| Formula | Space group | Method | Electron band mass [m₀] |
|---|---|---|---|
| Ca1 Cs2 O4 Zn2 | C2/m | DFT (r2SCAN) | 0.39 |
| C18H14F4I2N2S2 | P-1 | r2SCAN+rVV10 | 9.30 |
| Li4SrBr6 | Cmcm | DFT (r2SCAN) | 0.88 |
| ordered Rb0.5Li0.5GdS2 | Cmcm | DFT (r2SCAN) | 0.73 |